{"formula": "zirconium disilicide", "sg": "Cmcm", "case": "random distribution of Zr on the Si sublattice, 9% of Si sites, equivalent to 5.9 per 100 total lattice sites", "xc": "PBEsol", "remark": "the lattice partly rebuilt itself on relaxing", "crystal density [g/cm3]": 5.18, "volume change relative to the perfect crystal with the same number of lattice sites (uncertainty at least 0.5 percentage points) [%]": 3.8}
{"formula": "NiCp2 adsorbed on bare Ru(0001)", "case": "molecular adsorption, coverage 0.99 nm⁻²", "xc": "vdW-DF2", "remark": "the same calculation in r2SCAN+rVV10 missed its lab check; partly dissociated, with a bond stretched by over 18%", "ΔE_ads (negative means binding) [eV]": -2.11}
{"formula": "amorphous HfO2 film surface with an areal OH density of 6.7/nm²", "case": "tetrakis(dimethylamido)hafnium adsorbed on a full inhibitor layer of ethanethiol (bound by EtSH + OH* → C2H5S* + H2O; 3.3 per nm²), surface cell area 1.19 nm², p = 10 Pa", "xc": "transition-state theory on rev-vdW-DF2//r²SCAN+rVV10", "remark": "not checked against measurements; one patch of a glass that a learned potential made; with estimated vibrations", "log10 of the equilibrium fractional coverage of the molecular (non-dissociated) precursor state at 250 °C, ignoring its reactions": -16.0}
{"formula": "amorphous indium gallium zinc oxide with an atomic ratio of In:Ga:Zn = 1:3:2", "case": "O atom (bonded to 3 Ga; 3.54 Å from the defect) at interstitial H (charge -1; as H on metal; nearest metals Ga at 1.6 Å, Zn at 1.8 Å, Ga at 3.0 Å, Ga at 3.3 Å and Zn at 3.4 Å)", "xc": "HSE06 on r²SCAN geometries", "remark": "such values missed their lab check; a learned potential made the glass; usually not the lowest form at this charge", "C_Q(¹⁷O) [MHz]": 5.34}
{"formula": "Ta_6/α-cristobalite SiO2(101) with 4.9 single Si–OH groups per nm²", "case": "most stable cluster geometry obtained, surface reaction not included", "xc": "r²SCAN+rVV10", "remark": "this method missed its lab check; may include a change of the surface itself; rests on an intact structure that is metastable against reacting with the surface; the program warned about an electronic state", "detachment energy of one atom to an isolated adatom [eV]": 4.93}
{"formula": "AlH(CH3)2Br* + ScBr2* -> AlH(CH3)Br* + Sc(CH3)Br2* on Al/Sc-terminated Al3Sc (111)", "xc": "harmonic transition-state theory on optB88-vdW//rev-vdW-DF2", "remark": "the same calculation in rev-vdW-DF2 missed its lab check on barriers; the saddle is only one stage's, and another may be higher; DFT didn't follow the whole path", "log10(kf/s⁻¹) at 200 °C, per site at unit coverages": 4.9, "log10(kf/s⁻¹) at 300 °C, per site at unit coverages": 6.2, "log10(kf/s⁻¹) at 400 °C, per site at unit coverages": 7.1, "log10 of the reverse reaction rate per site in s⁻¹ at unit coverages and 300 °C": 5.2}
{"formula": "vacuum-separated Hf0.5Zr0.5O2 (010) slab containing 2 cation planes and constructed from the antipolar orthorhombic structure (space group Pbca)", "case": "indexed with a = 10.0 Å, b = 5.2 Å, c = 5.1 Å, alternating Hf/Zr layers, no adsorbates", "xc": "r²SCAN+rVV10", "remark": "this method missed its lab check; the film left that phase as it relaxed, and what it became depends on the search", "deviation of the cation interplanar spacing d_1,2 from its bulk value (planes indexed from the higher-vacuum-level surface) [%]": -11.5}
{"formula": "δ-yttrium dihydride", "case": "r2SCAN-relaxed structure", "xc": "LAK + Boltzmann transport with a constant mean free path", "remark": "the same calculation in r2SCAN missed its lab check", "apparent carrier concentration from the magnitude of the mean Hall coefficient at 295 K [×10²² cm⁻³]": 48.5, "carrier Hall mobility normalised to a mean free path of 1 nm at 295 K [cm²/Vs]": 0.0855}
{"formula": "gas-phase dissociative ionization e⁻ + SiH(NMe2) → SiH + NMe2⁺ + 2 e⁻", "xc": "CCSD(T)//ωB97X-D3(BJ)", "remark": "not checked against measurements; a ground state's spin is unsure; the ion is taken intact, though it has a lower isomer", "thermochemical threshold at 0 K [eV]": 13.06}
{"formula": "copper", "sg": "Fm-3m", "case": "interstitial F (F_i) diffusion, rate-limiting transition state for 3D diffusion, F adjacent to 4 Cu", "xc": "r2SCAN", "Bader charge on F [e]": -0.76, "fluorine atomic volume V from Bader partitioning [Å^3]": 8.3}
{"formula": "amorphous InGaZnO4 cooled from the melt at 3 K/ps", "case": "Zn atom (bonded to 4 O; 3.52 Å from the defect) at interstitial H (charge -1; as H on metal; nearest metals Zn at 1.6 Å, Zn at 1.8 Å, Ga at 3.0 Å, Zn at 3.4 Å and Zn at 3.4 Å)", "xc": "LAK on r²SCAN geometries", "remark": "such values missed their lab check; a learned potential made the glass; usually not the lowest form at this charge; includes a lasting rearrangement of the glass", "C_Q(⁶⁷Zn) [MHz]": -23.9}
{"formula": "wurtzite Al0.67Sc0.33N with Zn on 4.17% of the cation sites and Ti on 4.17% of the cation sites", "case": "stress-free, one quasi-random Al28Sc16Ti2Zn2N48 cell", "xc": "HSE06", "remark": "the same calculation in r2SCAN+rVV10 missed its lab check", "electromechanical coupling coefficient k_t² [%]": 23.2}
{"formula": "CH3NHCHCH2* → CH3NHCCH2* + H* on Ni(111)", "xc": "optB88-vdW//rev-vdW-DF2", "remark": "the same calculation in rev-vdW-DF2 missed its lab check", "barrier height from the adsorbed reactant to the transition state [eV]": 0.69, "TS energy vs. gas-phase reactant [eV]": -0.83}
{"formula": "bilayer α-In2Se3 (tetrahedral sides facing each other) sliding from AcBbA BcCaB to AcBbA CaAbC stacking", "case": "under -4% biaxial strain, stacking listed bottom to top, anions in uppercase", "xc": "LDA", "remark": "not checked against measurements", "2D elastic stiffness constant C11 of the monolayer [N/m]": 90.8, "2D elastic stiffness constant C12 of the monolayer [N/m]": 42.9}
{"formula": "ruthenium aluminide", "sg": "Pm-3m", "case": "unsupported (100) film with a thickness of 0.75 nm, made, 5 atomic layers, Al-terminated on both sides, T = 300 K, transport along [010]", "xc": "PBEsol on rescaled r²SCAN geometries", "remark": "not checked against measurements", "ballistic conductance per unit width G/W [G₀/nm]": 4.91, "G_ballistic/A [×10¹⁵ S/m²]": 0.511, "area-normalized ballistic conductance relative to bulk": 0.399, "conductivity normalised by its bulk value at the same constant τ": 0.452}
{"formula": "2×1-reconstructed clean Si(001)", "case": "reaction PH3(g) → PH2* + H* (dissociative adsorption; PH2 goes to the Si atom and H to the C atom) at the two atoms of one dimer (bare Si and bare C), 2.36 nm² slab cell", "xc": "r²SCAN+rVV10", "remark": "not checked against measurements; the adsorbed state is at another site", "pre-reaction adsorption energy, negative when bound [eV]": -1.29}
{"formula": "RuCl + NH2 dissociation channel of the isolated RuCl(NH2) molecule", "xc": "CCSD(T)//ωB97X-D3(BJ)", "remark": "not checked against measurements", "bond dissociation energy at 0 K [eV]": 3.19}
{"formula": "H2S/GaAs(110)-(OH,H) with one OH on every top Ga and one H on every top As", "case": "molecular adsorption, coverage 0.74 nm⁻²", "xc": "HSE06-D3//r²SCAN+rVV10", "remark": "not checked against measurements; the surface is metastable, as it has a lower form; at best metastable, as a reacted form is lower in r2SCAN+rVV10", "ΔE_ads (negative means binding) [eV]": -0.46}
{"formula": "diamond cubic silicon", "case": "Nb in an interstitial position, charge +1, spin 1, about C3v symmetry, nucleus: Si with 4 Si at 2.35 to 2.36 Å, 4.52 Å from the atom with the most spin, mean of 3 alike", "xc": "r²SCAN on HSE06 geometries", "remark": "sensitive to the k-mesh; the isotropic part lacks core polarization", "isotropic hyperfine interaction with the ²⁹Si nucleus [MHz]": 4.15, "²⁹Si anisotropic HFCC A_aniso (A∥ = A_iso + 2A_aniso) [MHz]": 0.29}
{"formula": "amorphous Si3N4 with 4.3 NH2 and 4.3 NH per nm²", "case": "reaction N-H* + MoOF4 → N-MoOF3* + HF, 1.16 nm² cell", "xc": "HSE06-D3(BJ)//r²SCAN+rVV10", "remark": "r2SCAN+rVV10 missed its lab check on barriers; an electron probably moves on adsorption; its edge-sharing tetrahedra may be unusually reactive; one patch of a glass that a learned potential made; the slab has a lower form", "activation barrier from the adsorbed state [eV]": 0.76}
{"formula": "acidic Si–O hydrolysis (cluster: Si(OH)3-OSiH3, model for: SiO2, etchant: aq. H3O⁺)", "case": "extra explicit waters: 3, etchant: 1 M, mechanism: associative, path: alternative to the lowest found", "xc": "ωB97M-V/C-PCM//B3LYP-D4", "remark": "this method missed its lab check; probably too high, as the hydronium must stay beside the bond", "effective activation Gibbs energy at 25 °C (maximum rise above the lowest preceding minimum, reactants included) [kJ mol⁻¹]": 92.4}
{"formula": "gas-phase reaction HfCpCl3 + Si(OCH3)(OSiH3)3 → Hf(OSi(OSiH3)3)CpCl2 + CH3Cl", "case": "second reactant: a molecular model of a methoxy group; surface modeled: silica", "xc": "PW6B95-D3(BJ)//ωB97X-D3(BJ)", "remark": "not checked against measurements", "H(products) − H(reactants) at 298 K [kJ mol⁻¹]": -35.2}
{"formula": "W-substitutional Zr in freestanding ML 2H-WS2", "xc": "r²SCAN+rVV10", "equilibrium charge state at midgap [e]": -1}
{"formula": "TiN(100) (clean surface)", "case": "MoCl5 adsorbed on a full inhibitor layer of methanethiol (bound by MeSH → CH3S* + ½ H2; 6.2 per nm²), surface cell area 1.78 nm², p = 10 Pa", "xc": "transition-state theory on r²SCAN+rVV10", "remark": "not checked against measurements; it binds more strongly between the inhibitors; its electronic state is in doubt; the adsorbed precursor is ionized, so this holds only at about one per cell; with estimated vibrations", "log10 of the equilibrium fractional coverage of the molecular (non-dissociated) precursor state at 400 °C, ignoring its reactions": -2.1}